Calculated properties

| formula | system | theory | remark | result |
|---|---|---|---|---|
| surface reaction SiHN(C(CH<sub>3</sub>)(NCH<sub>3</sub>))(CH<sub>3</sub>)(ads) → Me-amd(ads) + SiH(ads) on CoSi<sub>2</sub>(111) (Si termination) | Me-amd: N,N'-dimethylacetamidinate | harmonic transition-state theory on RPBE//rev-vdW-DF2 | - | log10 of the forward rate constant in s⁻¹ at 200 °C 0.3; log10 of the forward rate constant in s⁻¹ at 300 °C 2.5; log10 of the forward rate constant in s⁻¹ at 400 °C 4.0; log10 k<sub>b</sub> (s⁻¹ per site, unit coverages) at 300 °C 1.2 |
| reaction Mo(C6H6)2* → Mo(cyclo[CCHCHCHCHCH])(C6H6)* + H* on Mo(110) precovered with 9.1 NH per nm² | periodic surface cell of 1.75 square nanometres | harmonic transition-state theory on rev-vdW-DF2 | this method missed its lab check on clean surfaces' barriers; the layer rearranges into a higher form than its reference, and a lower one may exist; the barrier may be too high, as the path starts above the reactants' lowest state; may be too fast, as any rise to the separated fragments isn't counted | log10 of the forward rate constant in s⁻¹ at 200 °C 6.7; log10 of the forward rate constant in s⁻¹ at 300 °C 7.8; log10 of the forward rate constant in s⁻¹ at 400 °C 8.5 |
| surface reaction SiCl<sub>2</sub>N(CH<sub>3</sub>)<sub>2</sub>* → SiClN(CH<sub>3</sub>)<sub>2</sub>* + Cl* on the Si-terminated IrSi(011) surface (axes b < a < c) | - | harmonic transition-state theory on rev-vdW-DF2 | this method missed its lab check on barriers | log10 of the forward rate constant in s⁻¹ at 200 °C 10.0; log10 of the forward rate constant in s⁻¹ at 300 °C 10.5; log10 of the forward rate constant in s⁻¹ at 400 °C 10.8; log10 k<sub>b</sub> (s⁻¹ per site, unit coverages) at 300 °C 5.6 |
| reaction B2* → 2 B* on Al-terminated γ-TiAl(110) | - | harmonic transition-state theory on optB88-vdW//rev-vdW-DF2 | the same calculation in rev-vdW-DF2 missed its lab check on barriers; the saddle has no imaginary mode on a rigid slab; the barrier may be too low, as DFT didn't follow the whole path | log10 of the forward rate constant in s⁻¹ at 200 °C -2.9; log10 of the forward rate constant in s⁻¹ at 300 °C -0.1; log10 of the forward rate constant in s⁻¹ at 400 °C 1.8; log10 k<sub>b</sub> (s⁻¹ per site, unit coverages) at 300 °C 7.5 |